Computed values

HSE run on V_O with 2 added H near the a-HfO2/a-InGaZn4O7 interface, 1.8 Å deep in a-InGaZn4O7, measured from interface 1 (remark: one site in one model; this method missed its lab check) finished: isotropic In-115 hyperfine coupling constant of the atom with the largest spin density, charge state +1 = 6898.3 MHz
r²SCAN-D4/SMD//B3LYP-D4 with 12 explicit outer waters run on displacement of H2O from neutral [SnCl4(H2O)2] by Cl⁻ in water to give the [SnCl5(H2O)]⁻ anion (remark: the same calculation in ωB97M-V/SMD missed its lab check; the method's mean absolute error on like measurements is 1.9 log units) finished: log stability constant (log₁₀ K) at 25 °C = -5.1
scalar-relativistic r²SCAN run on pair of neutral Ru and Sn atoms in vacuum, lowest electronic state found, positive when Sn carries the partial positive charge finished: dipole moment function μ(R) at R = 0.8 Å = 1.23 D, dipole moment function μ(R) at R = 0.9 Å = 0.93 D, dipole moment function μ(R) at R = 1 Å = -0.56 D, dipole moment function μ(R) at R = 1.1 Å = -0.20 D, dipole moment function μ(R) at R = 1.2 Å = -0.10 D, dipole moment function μ(R) at R = 1.3 Å = 0.43 D
r²SCAN + transition-state theory with r²SCAN vibrations run on ScSi in Cmcm, 0.2 at.% excess Sc (remark: this method missed its lab check on diffusion in compounds; a lower path may exist) finished: activation energy for net-transport (non-tracer) diffusion of whole formula units along the a axis at 300 °C = 4.42 eV, log10 D_a of whole formula units (D_a in cm²/s, net transport along a, not tracer) at 100 °C = -60.9, log10 D_a of whole formula units (D_a in cm²/s, net transport along a, not tracer) at 300 °C = -40.1, log10 D_a of whole formula units (D_a in cm²/s, net transport along a, not tracer) at 400 °C = -34.3, D_0 for net transport of whole formula units (not tracer), ∥ a = 0.07 cm²/s, activation volume for net-transport (non-tracer) diffusion of whole formula units along the a axis = 1.35 atomic volumes
PBEsol (partly with r²SCAN force constants) + T-matrix and Boltzmann transport run on β-Si3N4 in P63/m, Mg on Si's site, charge -2, no free-carrier scattering, 1e20 defects/cm³ (remark: the same calculation in r2SCAN missed its lab check on dopants that give free carriers; the defect's scattering is probably a little low; this method makes the pure crystal's conductivity far too high) finished: average inverse phonon lifetime due to defects at 2 THz = 1.1 ns⁻¹, average inverse phonon lifetime due to defects at 3 THz = 11 ns⁻¹, average inverse phonon lifetime due to defects at 4 THz = 19 ns⁻¹, average inverse phonon lifetime due to defects at 6 THz = 180 ns⁻¹, average inverse phonon lifetime due to defects at 8 THz = 160 ns⁻¹, average inverse phonon lifetime due to defects at 12 THz = 100 ns⁻¹
ωB97M-V//ωB97X-D3(BJ) run on gas-phase dissociative electron attachment e⁻ + ZrF3(NMe2) → ZrF2(NMe2)⁻ + F (remark: not checked against measurements) finished: thermochemical onset at 0 K = 6.09 eV
r²SCAN run on In-Ga-Zn oxide (amorphous, 1:1:4 metal atomic ratio), O atom (bonded to 1 In, 1 Ga and 1 Zn; 3.21 Å from the defect) at an O vacancy holding one H (charge -1; as H on metal; the missing O was bonded to 2 Ga and 1 Zn; nearest metals Ga at 1.8 Å, Zn at 1.9 Å, Ga at 2.7 Å, Ga at 3.1 Å and Ga at 3.4 Å) (remark: not checked against measurements; a learned potential made the glass; it may ionize in a larger cell; metals trap two of the electrons, and in HSE06 such forms are almost never as stable as charge +1; without the cell's charged background, about 0.2 eV higher per unit of positive charge; with the core hole its sign may differ) finished: initial-state chemical shift of the O 1s binding energy from its mean in the defect-free film = -0.39 eV, O 1s binding energy shift without final-state effects, relative to the same atom in the absence of the defect = -0.08 eV
HSE06 ΔSCF on r²SCAN geometries run on diamond (carbon), Ge_C defect, charge 0, atom: C with 3 C at 1.51 Å and 1 Ge at 1.77 Å, 1.8 Å from the defect (remark: such values missed their lab check; r2SCAN's shift here is over 25% off that measured for like bonds) finished: C 1s binding energy shift with respect to the pristine bulk = -1.15 eV
HSE run on 3C-silicon carbide, migration of the zinc interstitial, path: the lowest for long-range travel, charge +2 (remark: not checked against measurements) finished: barrier height for migration = 1.91 eV, ΔV_m (> 0 if the migration barrier rises under compression) = 1.1 Å^3, strain derivative of the migration barrier for biaxial strain in the (001) plane (tensile positive) = -22 meV/%, smallest signed change in migration barrier per unit tensile strain over all orientations, uniaxial stress along [110] = -55 meV/%, max. dE_m/dε over orientations (uniaxial stress ∥ [110], tensile ε > 0) = 32 meV/%
B2GP-PLYP-D3(BJ)//ωB97X-D3(BJ) run on gas-phase ion-pair formation e⁻ + PH(NMe2) → PH⁻ + NMe2⁺ + e⁻ (remark: not checked against measurements; a ground state's spin is unsure; the ion is taken intact, though it has a lower isomer) finished: thermochemical onset at 0 K = 10.82 eV
ωB97M-V//ωB97X-D3(BJ) run on gaseous (CH3)2CNH2 (remark: not checked against measurements; the ion is at best metastable) finished: adiabatic EA = -0.32 eV
optB88-vdW//rev-vdW-DF2 run on the reaction CH2C(O)CHC(O)O* → CH2C(CH)O* + CO2* on Cu(111) (remark: not checked against measurements) finished: energy of reaction with all species adsorbed separately = 0.70 eV
PBEsol on r²SCAN geometries run on Rh interstitial in a-HfO2, charge state +2, E_F at midgap, averaged over the lowest-energy site of each cell (remark: not checked against measurements; a learned potential made the glass; the glass settled further in some cells) finished: formation energy with μ_Rh = E(bulk Rh) = 2.72 eV, formation energy with μ_Rh set to the energy of an isolated Rh atom = -3.96 eV
transition-state theory on r²SCAN+rVV10 run on amorphous MoO3 with 4.1 OH per nm² (a model of molybdenum's native oxide), reaction O-[C6H11]* + HfCl4 → O-HfCl3* + [C6H11]Cl at a full inhibitor layer of 3-hexyne (bound by hexyne + H* → C6H11*; 2.7 per nm²), less one molecule per cell,, 1.46 nm² cell, gas at 10 Pa (remark: not checked against measurements; a structure isn't fully relaxed; from a constrained structure, not a true saddle; one patch of a glass that a learned potential made; with estimated vibrations) finished: log10 of the net rate per site in s⁻¹ at 150 °C, ignoring competing reactions = -11.6, log10 of the net rate per site in s⁻¹ at 250 °C, ignoring competing reactions = -9.5, log10 of the net rate per site in s⁻¹ at 350 °C, ignoring competing reactions = -8.1
rev-vdW-DF2 run on the reaction cyclo[CH(SiI3)CHCHCHCH]* → (Cp)* + SiI3* on Ru/Si-terminated CsCl-type RuSi(110) (remark: not checked against measurements) finished: energy of reaction with all species adsorbed separately = -1.56 eV
ωB97X-D3(BJ) run on gas-phase reaction WO2Cl2 + SiH3N(CH3)2 → WO2(N(CH3)2)Cl + SiH3Cl finished: S(products) − S(reactants) at 298 K and 1 bar = -10.7 J/(mol K), ΔZPVE from reactants to products = 0.2 kJ/mol
RPBE on rev-vdW-DF2 geometries run on Zn single atom + V_S(top) + V_S(bottom), same column, in free-standing 1H-TaS2 monolayer (remark: the same calculation in r2SCAN+rVV10 missed its lab check) finished: binding strength at the deepest site, measured from the isolated atom (positive if bound) = 0.96 eV, energy at the penetration transition state, referenced to the free atom = 0.80 eV, most favourable site energy, adatom on the perfect sheet taken as zero = -0.70 eV, energy of the penetration transition state referenced to the adatom on the pristine sheet = 1.06 eV
HSE06-D3(BJ)//r²SCAN+rVV10 run on Si(100)-(2×1), with one H on each dimer atom, etch step (*Si)2SiF2 + HF(g) + NH3(g) → (*Si)SiF3 + *SiH + NH3(g) (HF breaking the Si-Si back bond, with NH3 as the proton's relay; once the site has reacted with 1 HF), 1.18 nm² cell (remark: r2SCAN+rVV10 missed its lab check on barriers) finished: activation energy from the adsorbed state = 0.66 eV, relative energy of the transition state, with the separated reactants as zero = -0.24 eV, barrier for the reverse step, starting from the adsorbed products = 1.03 eV
BEEF-vdW on rescaled rev-vdW-DF2 geometries run on single Mg-for-Si substitution 3.0 Å under the mixed Co–Si termination of CoSi(100) (remark: the same calculation in rev-vdW-DF2 missed its lab check on pure metals; the clean slab may be magnetic) finished: E_sub (Mg replacing Si, solid Mg and Si as references) = 1.39 eV
r²SCAN run on In-Ga-Zn oxide (amorphous, 5:1:3 metal atomic ratio), Zn atom (neighbours O at 1.86, 1.88 and 2.05 Å; nearest metal Zn at 2.95 Å; 2.16 Å from the defect) at an O vacancy (charge +1; the missing O was bonded to 1 Ga and 2 Zn; nearest metals Ga at 1.8 Å, Zn at 2.0 Å, Zn at 2.2 Å, In at 2.9 Å and Ga at 3.4 Å) (remark: a learned potential made the glass; this form is never the stable one in HSE06) finished: local s spin magnetization inside the PAW sphere = 0.004 electrons, spin-up minus spin-down p occupancy of the atom's PAW sphere = 0.012 electrons, d-orbital spin population in the atom's PAW sphere = 0.010 electrons
LAK run on Al on Hf's site in a stack of monoclinic HfO2(001) between Ti3AlC(001) electrodes, 5.2 Å from the electrode's outer plane at interface 1, in the monoclinic HfO2, at a site bonded to 7 O, 7.5×10¹³ per cm² (remark: one site in one model) finished: charge state of the defect when the electrode sets the Fermi level = -1 e, Bader electrons gained by the electrode from the defect = -0.16, Bader charge of the Al atom = 2.60 e
harmonic transition-state theory on rev-vdW-DF2 run on hydrogen loss from adsorbed HCN (HCN* → CN* + H*) on the Mo/Si-terminated (110) slab of tetragonal MoSi2 (remark: this method missed its lab check on barriers; a much lower path may exist) finished: 200 °C forward rate constant, log10(k/s⁻¹) = -1.4, 300 °C forward rate constant, log10(k/s⁻¹) = 1.4, 400 °C forward rate constant, log10(k/s⁻¹) = 3.3, log10 k_b (s⁻¹ per site, unit coverages) at 300 °C = 7.0, log10 γ at 300 °C, γ = reaction probability per gas-surface collision = 0.0
r²SCAN+rVV10 run on non-crystalline HfO2 with 6.7 surface OH groups per square nanometer, inhibitor layer of pyrrole (bound by pyrrole + OH* → C4H4N* + H2O), 1.19 nm² periodic slab model (remark: this method missed its lab check on layers' densities and losses; one patch of a glass that a learned potential made; the full layer is unfavourable at 200 °C and 100 Pa) finished: incremental reaction energy per molecule from 2.5 to 3.3 molecules per nm² = 0.51 eV, incremental reaction energy per molecule from 3.3 to 4.2 molecules per nm² = 1.24 eV
ωB97M-V//ωB97X-D3(BJ) run on ionizing electron–GaH(NH2)2 collision in the gas phase that yields the GaH(NH2) cation, a neutral NH2 fragment and 2 free electrons (remark: not checked against measurements) finished: thermochemical onset at 0 K = 10.62 eV